First-principles data

## SnHgAg2Te3S (No. 8), Sb at the Sn position (Sb_Sn)
r2SCAN+rVV10 with HSE06 band edges results
number of unpaired spins in charge state +1: 0.00
number of unpaired spins in charge state 0: 1

## LaBa2SbO6 (No. 148), vacancy on the Sb sublattice (V_Sb)
r2SCAN with HSE06 band edges results
remark: further charges may be stable
number of unpaired spins in charge state +3: 2
number of unpaired spins in charge state +2: 1
number of unpaired spins in charge state +1: 0.00
number of unpaired spins in charge state -1: 0.00
number of unpaired spins in charge state -3: 0.00
number of unpaired spins in charge state -5: 0.00

## rhombohedral tetraboron carbide (No. 166), Al at the C position (Al_C), site 3a at 0 0 0
r2SCAN with HSE06 band edges results
number of unpaired spins in charge state +1: 0.00
number of unpaired spins in charge state 0: 1
number of unpaired spins in charge state -1: 0.00

## Ca3HfZr2N6 (C2/m), Mn on Hf's site
r2SCAN with HSE06 band edges results
remark: further charges may be stable
number of unpaired spins in charge state 0: 3